## Y4S3O4 (space group Amm2)
RS-DDH results
calculated minimum direct band gap: 3.352 eV

## Rb2YScSe4 (space group P2/m), uniaxial strain ∥ [001]: +1.2%
HSE06 results
calculated minimum direct band gap: 2.525 eV

## SrZnOTe (space group P63mc), +0.75% equibiaxial strain in (10-10)
r2SCANh results
calculated minimum direct band gap: 2.928 eV

## Al3P2Sb (space group I-4m2), -1% equibiaxial strain in (001)
PBEsol results
calculated minimum direct band gap: 1.125 eV

## BeCuAgGeS4 (space group I-4)
HSE06 results
calculated minimum direct band gap: 1.713 eV
harmonic mean of the directional hole effective masses: 0.482 m₀

## LiBSiO4 (space group I-4)
LDA results
calculated minimum direct band gap: 7.031 eV

## CaTl2I4 (space group C2/m), under 3 GPa
LDA results
calculated minimum direct band gap: 2.399 eV

## ordered Mg0.2Zn0.8Se0.4Te0.6 (space group R3m)
r2SCAN results
calculated minimum direct band gap: 1.151 eV

## K3TaSeTe3 (space group R3m), +2.4% [1-100] uniaxial strain, lateral dimensions fixed
HSE06 results
calculated minimum direct band gap: 2.083 eV
total energy per atom referenced to zero strain: 1.136 meV/atom
stress along the uniaxial loading direction (positive for tension): 0.381 GPa

## In3AlAs2Sb2 (space group P3m1)
HISS results
calculated minimum direct band gap: 0.398 eV

## Rb6H4IBr (space group C2/m)
r2SCAN+rVV10 results
calculated minimum direct band gap: 3.641 eV

## stannite-type CuMn2InSe4 (space group I-42m), -0.75% equibiaxial strain in (001)
HSE06 results
calculated minimum direct band gap: 1.914 eV
maximum local spin moment: 4.507 μB
total energy per atom referenced to zero strain: 0.453 meV/atom
direction-averaged in-plane stress σip (positive for tension): -0.397 GPa